Computed values

Crystal	Case	Functional	Remark	Result
the gas-phase reaction HCl + Si(OH)(OSiH3)3 → H2O + SiCl(OSiH3)3	second reactant: a molecular model of a lone silanol; surface modeled: silica	ωB97M-V//ωB97X-D3(BJ)	not checked against measurements	enthalpy of reaction at 298 K 13.7 kJ mol⁻¹; free enthalpy of reaction ΔrG at 100 °C and 1 bar 11.2 kJ mol⁻¹; free enthalpy of reaction ΔrG at 200 °C and 1 bar 10.9 kJ mol⁻¹; free enthalpy of reaction ΔrG at 300 °C and 1 bar 10.8 kJ mol⁻¹; free enthalpy of reaction ΔrG at 400 °C and 1 bar 10.7 kJ mol⁻¹
the gas-phase reaction Ru(tBu-amd)2(CO)2 + NH3 → Ru(NH2)(tBu-amd)(CO)2 + HtBu-amd	tBu-amd: N,N'-di-tert-butylacetamidinato	PBE0-D3(BJ)	not checked against measurements	reaction enthalpy at 298 K 112.4 kJ mol⁻¹; reaction entropy at 298 K and 1 bar 85 J/(mol K)
gas-phase reaction BiH3 + NH3 → BiH2(NH2) + H2	-	r²SCAN-D4//PBE0-D3(BJ)	not checked against measurements	reaction enthalpy at 298 K 40.8 kJ mol⁻¹
gas-phase reaction Ir(cod)Cp → Ir(cod) + Cp	cod: 1,5-cyclooctadiene	r²SCAN-D4//PBE0-D3(BJ)	not checked against measurements	reaction enthalpy at 298 K 451.7 kJ mol⁻¹
gas-phase abstraction from SiHCl3 by OH to form SiCl3 and H2O	-	CCSD(T)//ωB97X-D3(BJ)	-	enthalpy of reaction at 298 K -105.9 kJ mol⁻¹
gas-phase reaction CoCp(CO)2 + C6H5OH → Co(OC6H5)(CO)2 + CpH	second reactant: a molecular model of a phenolic hydroxyl; surface modeled: an oxidised carbon mask, or a resist	PW6B95-D3(BJ)//ωB97X-D3(BJ)	not checked against measurements; a ground state's spin is unsure	enthalpy of reaction at 298 K 121.1 kJ mol⁻¹
the gas-phase reaction HfBr3 → HfBr2 + Br	-	PBE0-D3(BJ)	not checked against measurements	reaction enthalpy at 298 K 440.0 kJ mol⁻¹; reaction entropy at 298 K and 1 bar 121 J/(mol K)
the gas-phase protolysis MoCl5 + CH3CH(CH3)OH → Mo(CH3CH(CH3)O)Cl4 + HCl	-	PBE0-D3(BJ)//ωB97X-D3(BJ)	the same calculation in ωB97M-V missed its lab check on transition metals' reaction enthalpies	enthalpy of reaction at 298 K -50.7 kJ mol⁻¹
gas-phase reaction Si2Cl6 + NH3 → SiCl3(NH2) + SiHCl3	-	CCSD(T)//PBE0-D3(BJ)	not checked against measurements	reaction enthalpy at 298 K -76.3 kJ mol⁻¹
gas-phase reaction Ru(CH2CHCHCH2)(PhEt) → Ru(CH2CHCHCH2) + PhEt	PhEt: ethylbenzene	rev-vdW-DF2//PBE0-D3(BJ)	not checked against measurements	reaction enthalpy at 298 K 308.5 kJ mol⁻¹
metathesis reaction BCl3 + Al(CH3)3 → BCl2CH3 + Al(CH3)2Cl in the gas phase	-	PW6B95-D3(BJ)//ωB97X-D3(BJ)	not checked against measurements	enthalpy of reaction at 298 K -113.2 kJ mol⁻¹
gas-phase reaction Al(CH3CH(CH2)CH3)2(MeCp) → AlH(CH3CH(CH2)CH3)(MeCp) + CH3C(CH2)CH3	-	ωB97M(2)//PBE0-D3(BJ)	the same calculation in ωB97M-V missed its lab check	reaction enthalpy at 298 K 101.9 kJ mol⁻¹
gas-phase reaction PH2(NiPr2) → PH3 + iPrN=CMe2	-	ωB97M-V//PBE0-D3(BJ)	not checked against measurements	reaction enthalpy at 298 K 49.3 kJ mol⁻¹; free energy change ΔG for the reaction at 298 K, 1 bar -2 kJ mol⁻¹; free energy change ΔG for the reaction at 500 K, 1 bar -37 kJ mol⁻¹; free energy change ΔG for the reaction at 700 K, 1 bar -72 kJ mol⁻¹
gas-phase reaction Zr(CH3O)(MeCp)2(CH3) → Zr(CH3O)(MeCp)(CH3) + MeCp	-	rev-vdW-DF2//PBE0-D3(BJ)	not checked against measurements	reaction enthalpy at 298 K 369.2 kJ mol⁻¹
the gas-phase oxidative addition IrCp(CO) + HCl → IrHCpCl(CO)	-	r²SCAN-D4//ωB97X-D3(BJ)	the same calculation in ωB97M-V missed its lab check on transition metals' reaction enthalpies; strong spin-orbit coupling is left out	enthalpy of reaction at 298 K -230.3 kJ mol⁻¹
the gas-phase reaction CH3C(CH3)NH → CH3CNH + CH3	-	optB88-vdW//PBE0-D3(BJ)	-	reaction enthalpy at 298 K 349.9 kJ mol⁻¹
gas-phase reaction Al(CH3CH(CH2)CH3)2(EtCp) → Al(cyclo[C(CH2)CHCHCHCH])(CH3CH(CH2)CH3)2 + CH3	-	rev-vdW-DF2//PBE0-D3(BJ)	not checked against measurements	reaction enthalpy at 298 K 294.3 kJ mol⁻¹
gas-phase reaction Al(CH3CH(CH2)CH3)2(CH3) → Al(CH3CH(CH2)CH3)2 + CH3	-	ωB97M(2)//PBE0-D3(BJ)	not checked against measurements	reaction enthalpy at 298 K 351.7 kJ mol⁻¹
the gas-phase reaction Ru(C2H5)Cp(CO)2 + SiH(OSiH3)3 → Ru(Si(OSiH3)3)Cp(CO)2 + C2H6	second reactant: a molecular model of a hydride; surface modeled: silica	PBE0-D3(BJ)//ωB97X-D3(BJ)	not checked against measurements	enthalpy of reaction at 298 K -148.1 kJ mol⁻¹
the gas-phase reaction AgEt → AgH + C2H4	-	ωB97M-V//PBE0-D3(BJ)	not checked against measurements	reaction enthalpy at 298 K 79.5 kJ mol⁻¹; free energy change ΔG for the reaction at 298 K, 1 bar 42 kJ mol⁻¹; free energy change ΔG for the reaction at 500 K, 1 bar 16 kJ mol⁻¹; free energy change ΔG for the reaction at 700 K, 1 bar -10 kJ mol⁻¹
gas-phase reaction Al(CH3CH(CH2)CH3)Br2 → AlHBr2 + CH3C(CH2)CH3	-	ωB97M(2)//PBE0-D3(BJ)	the same calculation in ωB97M-V missed its lab check	reaction enthalpy at 298 K 115.1 kJ mol⁻¹
gas-phase reaction Al(N(CH3)2)2F → Al(N(CH3)2)2 + F	-	optB88-vdW//PBE0-D3(BJ)	not checked against measurements	reaction enthalpy at 298 K 662.5 kJ mol⁻¹
gas-phase reaction ZnCl(NHMe) → ZnHCl + HN=CH2	-	r²SCAN-D4//PBE0-D3(BJ)	not checked against measurements	reaction enthalpy at 298 K 108.6 kJ mol⁻¹
gas-phase reaction TiH4 + NH3 → TiH3(NH2) + H2	-	PBE0-D3(BJ)	not checked against measurements	reaction enthalpy at 298 K -130.0 kJ mol⁻¹; reaction entropy at 298 K and 1 bar 7 J/(mol K)
gas-phase abstraction Ru(cymene)(chd) + OH → Ru(cyclo[C(CH(CH3)2)CHCHC(CH2)CHCH])(chd) + H2O	chd: 1,3-cyclohexadiene, cymene: p-cymene	PBE0-D3(BJ)//ωB97X-D3(BJ)	the same calculation in ωB97M-V missed its lab check on transition metals' reaction enthalpies	enthalpy of reaction at 298 K -110.9 kJ mol⁻¹
gas-phase reaction NH3 → NH2 + H	-	PBE0-D3(BJ)	not checked against measurements	reaction enthalpy at 298 K 435.4 kJ mol⁻¹; reaction entropy at 298 K and 1 bar 117 J/(mol K)
the gas-phase reaction Ru(Me-amd)2(CO)2 → Ru(Me-amd)(CO)2 + Me-amd	Me-amd: N,N'-dimethylacetamidinate	RPBE//PBE0-D3(BJ)	not checked against measurements	reaction enthalpy at 298 K 221.8 kJ mol⁻¹
gas-phase silyl group transfer between Ga(CH3)3 and Si2H6 producing Ga(SiH3)(CH3)2 and SiH3CH3	-	ωB97M-V//ωB97X-D3(BJ)	not checked against measurements	enthalpy of reaction at 298 K -23.7 kJ mol⁻¹; free enthalpy of reaction ΔrG at 100 °C and 1 bar -28.4 kJ mol⁻¹; free enthalpy of reaction ΔrG at 200 °C and 1 bar -29.5 kJ mol⁻¹; free enthalpy of reaction ΔrG at 300 °C and 1 bar -30.5 kJ mol⁻¹; free enthalpy of reaction ΔrG at 400 °C and 1 bar -31.4 kJ mol⁻¹
the gas-phase reaction Ru(MeCp)(dmpd) + NH3 → Ru(MeCp)(NH2) + Hdmpd	dmpd: 2,4-dimethylpentadienyl	PBE0-D3(BJ)	not checked against measurements	reaction enthalpy at 298 K 213.7 kJ mol⁻¹; reaction entropy at 298 K and 1 bar 71 J/(mol K)
gas-phase reaction Mg(NMe2)2 → MgH(NMe2) + MeN=CH2	-	CCSD(T)//PBE0-D3(BJ)	not checked against measurements	reaction enthalpy at 298 K 132.4 kJ mol⁻¹
gas-phase reaction Te(nPr)2 → TeH(nPr) + propene	-	ωB97M(2)//PBE0-D3(BJ)	not checked against measurements	reaction enthalpy at 298 K 90.9 kJ mol⁻¹
the gas-phase reaction ZnMe(tBu) → ZnHMe + Me2C=CH2	-	ωB97M(2)//PBE0-D3(BJ)	not checked against measurements	reaction enthalpy at 298 K 73.5 kJ mol⁻¹